First-principles data

Compound, Symmetry, System, Method, Result
triclinic TlTeSe2, "P-1, no. 2", (100) slab, r²SCAN+rVV10, surface energy per unit area 0.19 J m-2
tetragonal ordered Hg0.75Zn0.25Se, "I-42m, no. 121", -, r²SCAN+rVV10, bulk modulus 55 GPa
cubic SrPo, "Fm-3m, no. 225", -, HSE06 hybrid DFT, "κ_L along the highest-κ_L direction (BTE, HSE06, 300 K) 5.60 W m⁻¹ K⁻¹"
cubic AcAlO3, "Pm-3m, no. 221", carriers: holes, HSE06 hybrid DFT, minimum effective mass of holes over all directions at the HSE06 level 1.45 m_0; HSE06-calculated hole mass m_h along the highest-mass direction 1.45 m_0; assured valence-band density of states effective mass at the HSE06 level 2.41 m_0; HSE06 hole complexity factor 2.1; assured N_v*K* for holes (HSE06) 2.1; HSE06 minimum direct VB1–VB2 splitting near the VBM 0.00 eV